DFT results

sodium silver chloride NaAg4Cl5 in I4/mmm, tetragonal, +1.5% strain applied along the [001] axis / r2SCAN / strain energy per atom: 0.633 meV atom⁻¹ / σ_uniaxial (tensile > 0): 0.621 GPa
strontium calcium arsenide SrCa2As2 in P-3m1, trigonal, -1.2% biaxial strain parallel to (0001) / r2SCAN / strain energy per atom: 2.197 meV atom⁻¹ / ⟨σ∥⟩ (tension positive): -0.972 GPa
Mg-Pt-Au compound Mg3Pt2Au in P4/mmm, tetragonal, -1.5% biaxial strain parallel to (110) / PET-OMAD-S (machine-learned potential) / strain energy per atom: 4.180 meV atom⁻¹ / ⟨σ∥⟩ (tension positive): -2.889 GPa
thallium zirconium fluoride Tl2ZrF6 in P-3m1, trigonal, +1% biaxial strain parallel to (0001) / PBEsol / strain energy per atom: 0.486 meV atom⁻¹ / ⟨σ∥⟩ (tension positive): 0.446 GPa
ordered Al0.75Ga0.25O in P1, triclinic, +2.4% strain along [001], no Poisson relaxation / PBEsol / strain energy per atom: 4.676 meV atom⁻¹ / σ_uniaxial (tensile > 0): 4.136 GPa
Cd4MgZnSe5Te in Cm, monoclinic, -3% biaxial strain parallel to (001) / PET-OMat-S (machine-learned potential) / strain energy per atom: 10.62 meV atom⁻¹ / ⟨σ∥⟩ (tension positive): -1.971 GPa
ordered Ga0.5Al0.5As0.5Sb0.5 in Pmc2_1, orthorhombic, -0.5% biaxial strain parallel to (100) / PBEsol / strain energy per atom: 0.515 meV atom⁻¹ / ⟨σ∥⟩ (tension positive): -0.643 GPa
ordered KNa0.5Li0.5S0.5Se0.5 in Pmm2, orthorhombic, -1% biaxial strain parallel to (100) / PBEsol / strain energy per atom: 0.830 meV atom⁻¹ / ⟨σ∥⟩ (tension positive): -0.545 GPa
zinc indium selenide in P-42m, tetragonal, (001) plane strained biaxially by +2%, remaining dimensions unchanged / PET-OMat-S (machine-learned potential) / strain energy per atom: 5.156 meV atom⁻¹ / ⟨σ∥⟩ (tension positive): 1.415 GPa
Y6C3Se2S in C2/m, +1% biaxial strain in the (001) plane / PET-MAD-S 1.6 (machine-learned potential) / strain energy per atom: 2.392 meV atom⁻¹ / ⟨σ∥⟩ (tension positive): 1.934 GPa
Ga2Al2As3Sb in Cmm2, +1% uniaxial strain along [010] / GFN1-xTB (tight binding) / strain energy per atom: 0.489 meV atom⁻¹ / σ_uniaxial (tensile > 0): 0.672 GPa
Al6PAs2Sb3 in P3m1, trigonal, (0001) plane strained biaxially by +1.5%, remaining dimensions unchanged / PET-OMat-S (machine-learned potential) / strain energy per atom: 5.066 meV atom⁻¹ / ⟨σ∥⟩ (tension positive): 1.983 GPa